Calculated properties

HSE06@PBE gives rubidium fluorosulfite in P2$_{1}$/m (+2% equibiaxial strain in (001), other strain components zero) a calculated smallest direct gap of 5.772 eV.
PBE0@PBE predicts that SrCaGaTaO$_{6}$ in I-4 (+3.6% isotropic strain within the (001) plane) has a calculated smallest direct gap of 6.747 eV.
HSE06@PBE predicts that KNaH2S2 in Pm (-1.5% biaxial strain in the (001) plane, other dimensions held) has a calculated smallest direct gap of 3.935 eV.
rev-vdW-DF2 predicts that NbWMo$_{2}$S$_{8}$ in Pmm2 (under uniaxial strain of -3% in the [010] direction) has a longest distance from Nb to its first shell of neighbours of 2.452 Å and a mean transverse strain of 0.146 %.